Simulation summary

Formula & Case & Method & Remark & Binding energy (positive if bound) relative to interstitial F 6.0 Å into the orthorhombic Hf0.5Zr0.5O2 (Fermi level at the VBM of orthorhombic Hf0.5Zr0.5O2) [eV] & Binding energy (positive if bound) relative to interstitial F 6.0 Å into the orthorhombic Hf0.5Zr0.5O2 (Fermi level at mid-gap of orthorhombic Hf0.5Zr0.5O2) [eV] \\
\hline
an O vacancy with added F near the interface of orthorhombic Hf0.5Zr0.5O2(100) on amorphous Al2O3 & 0.0 Å into the amorphous Al2O3 from interface 1 & DFT (r2SCAN) & one site in one model; a lower structure may be missing; not checked against measurements & 3.06 & 3.06 \\